DFT (r2SCAN) predicts that CoSi3 [P-3m1] has a shear elastic modulus of 60 GPa and an elastic modulus of 158 GPa. rev-vdW-DF2 gives trigonal Y3C12Se2 [P-3m1] a mass density of 4.34 g cm⁻³, an energy relative to the most stable decomposition products of 75 meV atom⁻¹ and a density of states at the Fermi level of 0.23 per eV per atom. DFT (r2SCAN) predicts that hexagonal CuLaO2 [P6_3/mmc] (temperature: 300) has a κ_L along the highest-κ direction at 300 K (r2SCAN, BTE) of 16.13 W m-1 K-1, a Tr(κ_L)/3 of the isotopically pure material at 300 K (BTE, r2SCAN functional) of 13.90 W m-1 K-1, a four-phonon (4ph) share of scattering among the phonons responsible for heat transport at 300 K from the Peierls–Boltzmann equation in r2SCAN of 13.1 %, a phonon mean free path at which the normalized cumulative κ_L reaches 0.5 (BTE with r2SCAN, T = 300 K) of 128.5 nm, a lattice thermal conductivity along the a axis at 300 K from the Boltzmann transport equation with r2SCAN of 12.71 W m-1 K-1 and a b-axis lattice thermal conductivity at 300 K from the Boltzmann transport equation with r2SCAN of 12.71 W m-1 K-1. DFT (r2SCAN) predicts that a (310) slab of cubic Pb4Dy12B3C [Im-3m] has a surface formation energy of 1.33 J m-2. DFT (r2SCAN) gives trigonal Ga8Au5K [P-3m1] a smallest principal value of the plasma frequency tensor of 0.68 eV, a maximum plasma frequency over all directions of 5.95 eV, a Fermi velocity (RMS average) of 8.84 10⁵ m/s, a ρ × λ of 19.4 10⁻¹⁶ Ω m², a resistivity–mean free path product along the most favorable axis of 13.0 10⁻¹⁶ Ω m² and a worst-axis ρλ product of 882.3 10⁻¹⁶ Ω m². DFT (r2SCAN) predicts that trigonal Zn2Ni3Li [P-3m1] has a shear elastic modulus of 66 GPa and an elastic modulus of 170 GPa. r²SCAN+rVV10 gives tetragonal AlAgGeTe4 [I-4] (temperature: 300) a κ_L,c(300 K) from DFT (r2SCAN) + phonon BTE of 2.57 W m-1 K-1. DFT (r2SCAN) gives monoclinic Na2Si2O5 [P2_1] a formation enthalpy of -2.73 eV atom⁻¹. In experiments on Na2Si2O5 (phase not stated), the formation enthalpy is -2.8445 eV/atom (298.15 K, solution calorimetry). hybrid DFT (HSE06) predicts that tetragonal GaIn4P5 [I-4] has a formation enthalpy of -0.37 eV atom⁻¹. r²SCAN+rVV10 predicts that orthorhombic Be2ZnHgTe4 [Pmm2] has a net spin moment of 0.00 μB per atom. DFT (r2SCAN) predicts that trigonal AgY2KO4 [P-3m1] has a calculated electronic band gap of 3.34 eV. DFT (PBEsol) predicts that rhombohedral K2C8(BH4) [R3m] has a mass density of 1.70 g cm⁻³, an energy relative to the most stable decomposition products of 5 meV atom⁻¹ and a density of states at the Fermi level of 0.19 per eV per atom. DFT (r2SCAN) predicts that the (011) surface of ScSbO4 [Pnc2] (remark: may be polar) has a surface formation energy of 1.53 J m-2. PBEsol, with HSE06's band energies gives rhombohedral PrTlTe2 [R-3m] (carriers: electrons) a best-axis electron mobility from a full-matrix-element calculation of 58 cm2/V·s, a basal-plane electron mobility (tetragonal, trigonal or hexagonal crystal) of 58 cm2/V·s, a c-axis electron mobility (tetragonal, trigonal or hexagonal) of 44 cm2/V·s, an n-type weighted mobility of 130 cm2/V·s, a momentum relaxation time τ_m of electrons of 22 fs and a magnitude of the Seebeck coefficient at an electron concentration of 10¹⁸ cm⁻³ in that model of 540 uV/K. DFT (r2SCAN) predicts that a (0001) slab of trigonal Ge4Se3 [P-31m] has a surface formation energy of 0.41 J m-2. Boltzmann equation in PET-MAD, on a structure that the potential relaxed and DFT didn't gives monoclinic Mo2Sc2BiLuO12 [P2/c] (temperature: 300) a ratio of coherences' conductivity κ_C to total lattice thermal conductivity at 300 K (Boltzmann equation, machine-learned force field) of 45.81 %, a Γ_4ph/Γ_total of heat-carrying modes (300 K, BTE, ML potential) of 6.2 %, a MFP below which phonons contribute 50% of κ_lat at 300 K (ML potential, BTE) of 2.8 nm, a BTE-calculated a-axis lattice thermal conductivity κ_L at T = 300 K using a machine learning potential (MLP) of 1.58 W m-1 K-1, a κ_ph,b (300 K, MLIP + BTE) of 1.25 W m-1 K-1 and a κ_ph ∥ c (300 K, BTE, ML potential) of 1.74 W m-1 K-1.